Computed values

hcp Ru (+3% strain along [11-20], no Poisson relaxation) was studied in HSE06 (remark: without LO-TO splitting), where its highest phonon wavenumber at q = 0 (without LO–TO splitting) equals 249 cm⁻¹.
Within r2SCAN, AgCu2Sn2 [P-6m2] is found to have a mass per unit volume of 8.078 g/cc, a mean nearest-neighbour distance of 2.614 angstrom, a unit cell dimension a of 4.526 angstrom, a c of 5.473 angstrom and a ⟨d⟩ from the Ag site to its 11 NNs of 2.843 angstrom.
AlCdSbSe [R3m] (biaxially strained by -2% in the (0001) plane) was studied in optB88-vdW, where its strain-induced change in total energy equals 7.139 meV atom⁻¹ and its mean in-plane normal stress in the tension-positive convention equals -1.961 GPa.
Within PBEsol, LuN2Ti [R-3m] (fixed YTiN2 cell) is found to have a calculated energy gap of 0.0 eV.
Within PBEsol, GeIn2SnTe4 [P2/m] is found to have a Debye characteristic temperature from elastic data of 167.8 K.
Within LDA, Al3InN4 [P3m1] (biaxially strained by +0.8% in the (0001) plane) is found to have a strain-induced change in total energy of 1.677 meV atom⁻¹ and a mean in-plane normal stress in the tension-positive convention of 3.017 GPa.
As3Ga3InSb [Pm] was studied in HSE06, where its atomic volume equals 26 Å³/atom.
Within r2SCAN, CaSeO4 [I41/a] is found to have a calculated energy gap of 4.3 eV.